Computed values

TPSS gives tetragonal Cs₂InCl₅ in No. 123 (remark: doubtful: it includes the strain energy of another functional's geometry) a formation energy of -1.67 eV/atom.

DFT-r2SCAN predicts that monoclinic TiSi₂O₆ in No. 5 (remark: doubtful) has a mean electron effective mass of 6.42 m_e.

PBEsol+DMFT gives Ir3Fe3Cu2 in Cmmm (-1.2% biaxial strain in the (001) plane) a largest lasting moment of a d shell in the paramagnet of 2.325 μB and a largest instantaneous moment of a d shell of 2.613 μB.

SCAN predicts that tetragonal WRh₂Al in No. 123 ((100) biaxial strain, ε = +2%) (remark: doubtful: the differences between the cells may be largely numerical noise or rounding) has an energy relative to the unstrained cell of 18.42 meV/atom.

rVV10 predicts that trigonal TaWS₂Se₂ in No. 164 has a bulk modulus of 54 GPa.

DFT-PBEsol predicts that rhombohedral BaPb₂P₂O₈ in No. 160 (remark: without LO-TO splitting) has a highest zone-center phonon frequency of 1033 cm-1.

HISS predicts that rhombohedral Lu₂SnSe in No. 166 has an elastic constant C13 of 42.05 GPa, an elastic constant C33 of 109.3 GPa, an elastic constant C44 of 52.99 GPa, a Poisson's ratio (Hill average) of 0.247, a longitudinal speed of sound in a polycrystal of 3.526 km/s and a transverse speed of sound in a polycrystal of 2.045 km/s.

DFT-PBEsol predicts that rhombohedral CaNiF₆ in No. 148 has a median energy of the optical transitions of 4.865 eV.

TM gives orthorhombic FeCoMn in No. 62 (+1% axial strain in the [010] direction) a density of states within about 0.4 eV of the Fermi level of 1.263 states/eV per atom.

BEEF-vdW gives trigonal InGa₃P₃Sb in No. 156 a formation energy of -0.24 eV/atom.

PET-MAD-S 1.6+D3(BJ) (machine-learned potential) gives orthorhombic InGa₄P₄Sb in No. 44 ((001) biaxial strain, ε = +2%) an energy relative to the unstrained cell of 5.762 meV/atom and a mean in-plane stress, positive in tension of 2.007 GPa.

SevenNet-0 (machine-learned potential) predicts that tetragonal Sr₂ZrO₂Se₂ in No. 139 (remark: without LO-TO splitting) has a highest zone-center phonon frequency of 339 cm-1.

M05 gives tetragonal InAl₄PSb₄ in No. 82 a computed band gap of 2.53 eV.

DFT-PBEsol gives tetragonal CePt₂P₂ in No. 139 a volume of 16.8 Å³/atom.

DFT-PBEsol gives Ag5Al4 in Immm (+1.2% biaxial strain in the (010) plane) a volume of 16.2 Å³/atom.

r2SCAN+D3(BJ) gives trigonal BiSb₅Te₉ in No. 156 a mean electron effective mass of 0.12 m_e.

DFT-HSE06 gives CaFe3O4 in Pm-3m (spins up-up-down) (remark: doubtful) a computed band gap of 1.63 eV.

PET-OMat-S (machine-learned potential) gives cubic Be₃HgS₄ in No. 215 a longitudinal speed of sound in a polycrystal of 5.507 km/s, a transverse speed of sound in a polycrystal of 2.967 km/s and an elastic Debye temperature of 381.8 K.

MS-PBEl gives tetragonal Sc₄Bi₂PSe in No. 123 a density of states within about 0.2 eV of the Fermi level of 0.291 states/eV per atom.

DFT-r2SCAN predicts that rhombohedral TlInF₆ in No. 148 (in the unit cell of BiInF₆) (remark: doubtful: two programs disagree under PBEsol) has a Poisson's ratio (Hill average) of -0.012 and a longitudinal speed of sound in a polycrystal of 2.436 km/s.

DFT-PBEsol predicts that BaNa2GeSSe3 in Cm (-1% biaxial strain in the (001) plane) has a volume of 25.4 Å³/atom.

PET-OMat-S (machine-learned potential) gives trigonal Pb₂NiF₆ in No. 164 a volume of 13.7 Å³/atom.

rev-vdW-DF2 predicts that trigonal Ca₂MnI₆ in No. 162 (under 1 GPa pressure) has a change in volume of -5.454 %.

PBEsol+DMFT gives rhombohedral cobalt metastannate in No. 148 (-2% axial strain in the [0001] direction) a computed band gap of 2.57 eV.